Computed values

* Ge(100)-(2×1), with one H on each dimer atom, reaction Ge-H* + BCl3 → Ge-BCl2* + HCl (ligand exchange on a hydrogen-ended surface), 1.28 nm² cell: transition-state theory on rev-vdW-DF2//r2SCAN+rVV10 (remark: not checked against measurements) common logarithm of the rate constant in s⁻¹ for the adsorbed reactant to cross the barrier at 300 °C 2.2, common logarithm of the rate constant in s⁻¹ for the adsorbed reactant to cross the barrier at 400 °C 3.9